Within HSE06 on r2SCAN geometries, an O atom (neighbours Ga at 1.82 Å (which has 4 O), Ga at 1.88 Å (4 O), In at 2.22 Å (4 O); 4.44 Å from the defect) at interstitial H (charge 0; as a hydroxyl; nearest metals Ga at 2.4 Å, Zn at 2.6 Å, In at 2.7 Å, Ga at 3.2 Å and Zn at 3.2 Å) in low-density amorphous structure of InGaZnO4 at 4.75 grams per cubic centimetre (remark: a learned potential made the glass; it may ionize in a larger cell) is found to have a N_s↑ − N_s↓ in the atom's PAW sphere of 0.009 electrons and an on-site p spin magnetisation within the PAW radius of 0.030 electrons.
A Ga atom (neighbours O at 1.85, 1.89 and 1.95 Å; H at 1.67 Å; nearest metal Ga at 2.95 Å; 1.52 Å from the defect) at an O vacancy holding one H (charge 0; as H on metal; the missing O was bonded to 3 Ga; nearest metals Ga at 1.5 Å, Ga at 1.7 Å, Ga at 2.7 Å, Ga at 2.8 Å and Ga at 3.4 Å) in amorphous Ga2O3 was studied in HSE06 on r2SCAN geometries (remark: a learned potential made the glass; this form is never the stable one in HSE06), where its N_s↑ − N_s↓ in the atom's PAW sphere equals 0.002 electrons, its on-site p spin magnetisation within the PAW radius equals 0.023 electrons and its d contribution to the atomic spin moment inside the PAW sphere equals 0.018 electrons.
An H atom (neighbours Ga at 1.82 Å (which has 4 O), In at 1.87 Å (5 O); nearest O at 2.50 and 2.65 Å) at an O vacancy holding one H (charge 0; as H on metal; the missing O was bonded to 1 In and 2 Ga; nearest metals Ga at 1.7 Å, In at 2.2 Å, Ga at 2.4 Å, Ga at 3.4 Å and Ga at 3.8 Å) in In-Ga-Zn oxide (amorphous, 2:3:1 metal atomic ratio) was studied in HSE06 on r2SCAN geometries (remark: a learned potential made the glass; this form is never the stable one in HSE06), where its N_s↑ − N_s↓ in the atom's PAW sphere equals 0.004 electrons.
A Ga atom (neighbours O at 1.86, 1.87, 1.93, 1.95 and 2.17 Å; nearest metal Ga at 2.86 Å; 4.17 Å from the defect) at an O vacancy with one H 2.1 Å away (charge 0; as H on metal; the missing O was bonded to 3 Ga; the metals nearest to the vacant site are Ga at 1.7 Å, Ga at 2.2 Å, Ga at 2.4 Å, Ga at 3.2 Å and Ga at 3.4 Å) in a-In-Ga-O (cation ratio In:Ga = 1:5) was studied in DFT-r2SCAN (remark: a learned potential made the glass; this form is never the stable one in HSE06), where its N_s↑ − N_s↓ in the atom's PAW sphere equals 0.002 electrons, its on-site p spin magnetisation within the PAW radius equals 0.001 electrons and its d contribution to the atomic spin moment inside the PAW sphere equals 0.001 electrons.
Within HSE06 on r2SCAN geometries, a Ga atom (neighbours O at 1.86, 1.90, 1.99, 2.11, 2.22 and 2.22 Å; nearest metal Ga at 2.89 Å; 5.14 Å from the defect) at an O vacancy holding one H (charge 0; as H on metal; the missing O was bonded to 3 Ga; nearest metals Ga at 2.0 Å, Ga at 2.0 Å, Ga at 2.1 Å, Ga at 3.2 Å and Ga at 3.4 Å) in a-Ga-Zn-O (cation ratio Ga:Zn = 5:1) (remark: a learned potential made the glass; it may ionize in a larger cell; this form is never the stable one in HSE06) is found to have a N_s↑ − N_s↓ in the atom's PAW sphere of 0.009 electrons, an on-site p spin magnetisation within the PAW radius of 0.006 electrons and a d contribution to the atomic spin moment inside the PAW sphere of 0.001 electrons.
Within HSE06 on r2SCAN geometries, an O atom (neighbours In at 2.04 Å (which has 3 O), In at 2.07 Å (6 O), In at 2.17 Å (6 O); 4.67 Å from the defect) at an O vacancy holding one H (charge 0; as H on metal; the missing O was bonded to 4 In; nearest metals In at 1.8 Å, In at 2.4 Å, In at 2.7 Å, In at 2.7 Å and Zn at 3.4 Å) in a-In-Zn-O (cation ratio In:Zn = 5:1) (remark: a learned potential made the glass; it may ionize in a larger cell; this form is never the stable one in HSE06) is found to have a N_s↑ − N_s↓ in the atom's PAW sphere of 0.004 electrons and an on-site p spin magnetisation within the PAW radius of 0.062 electrons.